1. orthorhombic O6PbSnTiZr (space group Pmm2): PBEsol average distance from Sn to its 8 nearest neighbors 2.630 Å
2. orthorhombic GeMg6SiSn (space group Imm2): PBE average distance from Sn to its 8 nearest neighbors 2.897 Å
3. monoclinic Cl8GePb2Sn (space group P2/m): PBE average distance from Sn to its 8 nearest neighbors 3.008 Å, average distance from Ge to its 8 nearest neighbors 2.920 Å